DFT results

* O5Pr2Ti [Pnma], (110) facet, outermost layer 2 O (out of 3 O), subsurface O (out of 3 O) and Ti: DFT (r2SCAN) (remark: 4f levels left out) mean in-plane tensile surface stress 1.3 N/m